tetragonal NbAl3 intermetallic (I4/mmm, No. 139), vacancy-assisted titanium migration, on Al's site, paired with a vacancy of Al by RPBE on r2SCAN geometries (remark: the same calculation in r2SCAN missed its lab check; an upper bound) → Ea for diffusion at constant cv 1.04 eV
ZrC (Fm-3m), Fe migration by the vacancy mechanism, on C's site, paired with a vacancy of C by RPBE on r2SCAN geometries (remark: the same calculation in r2SCAN missed its lab check) → Ea for diffusion at constant cv 1.71 eV
hexagonal molybdenum phosphide (MoP) (P-6m2, No. 187), vacancy-assisted germanium migration, on P's site, paired with a vacancy of P by optB86b-vdW on r2SCAN geometries (remark: the same calculation in r2SCAN missed its lab check) → Ea for diffusion at constant cv 1.88 eV
V2AlC (P63/mmc), Ca migration by the vacancy mechanism, on Al's site, paired with a vacancy of Al by DFT-r2SCAN (remark: this method missed its lab check; an upper bound) → Ea for diffusion at constant cv 0.61 eV
cubic NiAl intermetallic (Pm-3m, No. 221), vacancy-assisted iridium migration, starting from Ir on Al's site and a vacancy of Al, whose lowest pair has Ir moved to Ni's site by PBEsol on r2SCAN geometries (remark: the same calculation in r2SCAN missed its lab check; a lower, disordered structure isn't counted; an upper bound) → Ea for diffusion at constant cv 1.89 eV
orthorhombic titanium silicide (TiSi) (Pnma, No. 62), vacancy-assisted zirconium migration, on Ti's site, paired with a vacancy of Ti, axes b < c < a by optB86b-vdW on r2SCAN geometries (remark: the same calculation in r2SCAN missed its lab check) → Ea for diffusion at constant cv 3.36 eV
cubic AuAl2 intermetallic (Fm-3m, No. 225), vacancy-assisted nickel migration, on Al's site, paired with a vacancy of Al by optB86b-vdW on r2SCAN geometries (remark: the same calculation in r2SCAN missed its lab check; an upper bound) → Ea for diffusion at constant cv 0.65 eV
cubic hafnium carbide (HfC) (Fm-3m, No. 225), vacancy-assisted germanium migration, on Hf's site, paired with a vacancy of Hf by PBEsol on r2SCAN geometries (remark: the same calculation in r2SCAN missed its lab check) → Ea for diffusion at constant cv 3.03 eV
orthorhombic zirconium silicide (ZrSi2) (Cmcm, No. 63), vacancy-assisted rhodium migration, on Si's site, paired with a vacancy of Si, axes c < a < b by optB86b-vdW on r2SCAN geometries (remark: the same calculation in r2SCAN missed its lab check) → Ea for diffusion at constant cv 1.61 eV
trigonal tantalum carbide (Ta2C) (P-3m1, No. 164), vacancy-assisted tin migration, on Ta's site, paired with a vacancy of Ta by DFT-r2SCAN (remark: this method missed its lab check) → Ea for diffusion at constant cv 3.07 eV
orthorhombic nickel silicide (Ni2Si) (Pnma, No. 62), vacancy-assisted germanium migration, on Ni's site, paired with a vacancy of Ni, axes b < a < c by DFT-r2SCAN (remark: this method missed its lab check) → Ea for diffusion at constant cv 0.85 eV
trigonal Ni2Al3 intermetallic (P-3m1, No. 164), vacancy-assisted manganese migration, on Al's site, paired with a vacancy of Al by RPBE on r2SCAN geometries (remark: the same calculation in r2SCAN missed its lab check; an upper bound) → Ea for diffusion at constant cv 0.62 eV
MoSi2 (I4/mmm), Y migration by the vacancy mechanism, on Mo's site, paired with a vacancy of Mo by PBEsol on r2SCAN geometries (remark: the same calculation in r2SCAN missed its lab check; may not be converged with the cell's size; an upper bound) → Ea for diffusion at constant cv 5.52 eV
hexagonal niobium silicide (NbSi2) (P6_222, No. 180), vacancy-assisted chromium migration, on Nb's site, paired with a vacancy of Nb by RPBE on r2SCAN geometries (remark: the same calculation in r2SCAN missed its lab check; an upper bound) → Ea for diffusion at constant cv 4.46 eV
cubic RhAl intermetallic (Pm-3m, No. 221), vacancy-assisted nickel migration, on Al's site, paired with a vacancy of Al by DFT-r2SCAN (remark: this method missed its lab check) → Ea for diffusion at constant cv 2.75 eV
hexagonal niobium nitride (NbN) (P-6m2, No. 187), vacancy-assisted rhodium migration, on Nb's site, paired with a vacancy of Nb by RPBE on r2SCAN geometries (remark: the same calculation in r2SCAN missed its lab check) → Ea for diffusion at constant cv 1.93 eV
hexagonal Ti3SiC2 (P6_3/mmc, No. 194), vacancy-assisted osmium migration, on Si's site, paired with a vacancy of Si by PBEsol on r2SCAN geometries (remark: the same calculation in r2SCAN missed its lab check) → Ea for diffusion at constant cv 0.73 eV
hexagonal zirconium boride (ZrB2) (P6/mmm, No. 191), vacancy-assisted sodium migration, on Zr's site, paired with a vacancy of Zr by RPBE on r2SCAN geometries (remark: the same calculation in r2SCAN missed its lab check; may not be converged with the cell's size; a lower, disordered structure isn't counted) → Ea for diffusion at constant cv 5.23 eV
Ru2Al3 (I4/mmm), Co migration by the vacancy mechanism, on Al's site, paired with a vacancy of Al by PBEsol on r2SCAN geometries (remark: the same calculation in r2SCAN missed its lab check; an upper bound) → Ea for diffusion at constant cv 0.74 eV
Ti2AlN (P63/mmc), Os migration by the vacancy mechanism, on Al's site, paired with a vacancy of Al by DFT-r2SCAN (remark: this method missed its lab check) → Ea for diffusion at constant cv 1.05 eV
cubic RuTi intermetallic (Pm-3m, No. 221), vacancy-assisted sodium migration, on Ru's site, paired with a vacancy of Ru by optB86b-vdW on r2SCAN geometries (remark: the same calculation in r2SCAN missed its lab check; an upper bound) → Ea for diffusion at constant cv 3.84 eV
Nb4N3 (I4/mmm), Pt migration by the vacancy mechanism, on Nb's site, paired with a vacancy of Nb by RPBE on r2SCAN geometries (remark: the same calculation in r2SCAN missed its lab check) → Ea for diffusion at constant cv 2.91 eV
cubic zirconium nitride (ZrN) (Fm-3m, No. 225), vacancy-assisted germanium migration, on N's site, paired with a vacancy of N by PBEsol on r2SCAN geometries (remark: the same calculation in r2SCAN missed its lab check) → Ea for diffusion at constant cv 3.32 eV
cubic nickel silicide (NiSi2) (Fm-3m, No. 225), vacancy-assisted beryllium migration, on Si's site, paired with a vacancy of Si by optB86b-vdW on r2SCAN geometries (remark: the same calculation in r2SCAN missed its lab check; an upper bound) → Ea for diffusion at constant cv 1.50 eV
TiC (Fm-3m), In migration by the vacancy mechanism, on C's site, paired with a vacancy of C by DFT-r2SCAN (remark: this method missed its lab check) → Ea for diffusion at constant cv 3.01 eV
hexagonal tantalum silicide (TaSi2) (P6_222, No. 180), vacancy-assisted yttrium migration, on Ta's site, paired with a vacancy of Ta by RPBE on r2SCAN geometries (remark: the same calculation in r2SCAN missed its lab check; an upper bound) → Ea for diffusion at constant cv 5.27 eV
cubic RuAl intermetallic (Pm-3m, No. 221), vacancy-assisted lanthanum migration, on Al's site, paired with a vacancy of Al by PBEsol on r2SCAN geometries (remark: the same calculation in r2SCAN missed its lab check; a structure wasn't relaxed in its final electronic state; an upper bound; the vacancy wasn't relaxed in its final electronic state) → Ea for diffusion at constant cv 2.84 eV
trigonal tungsten carbide (W2C) (P-31m, No. 162), vacancy-assisted gallium migration, on W's site, paired with a vacancy of W by optB86b-vdW on r2SCAN geometries (remark: the same calculation in r2SCAN missed its lab check) → Ea for diffusion at constant cv 2.37 eV
cubic niobium carbide (NbC) (Fm-3m, No. 225), vacancy-assisted sodium migration, on Nb's site, paired with a vacancy of Nb by DFT-r2SCAN (remark: this method missed its lab check; an upper bound) → Ea for diffusion at constant cv 4.71 eV
hexagonal tungsten carbide (WC) (P-6m2, No. 187), vacancy-assisted tantalum migration, on W's site, paired with a vacancy of W by optB86b-vdW on r2SCAN geometries (remark: the same calculation in r2SCAN missed its lab check) → Ea for diffusion at constant cv 3.71 eV